Formula, Space group, Method, Theoretical band gap [eV]
MgB2O4, C2/c, HSE06 hybrid DFT, 8.75
triclinic GaCuCs4Te4, P-1, HSE06 hybrid DFT, 1.68
monoclinic Mn2CuO3, Cm, HSE06 hybrid DFT, 2.11
trigonal IrLiS2, P-3m1, r²SCANh, 2.06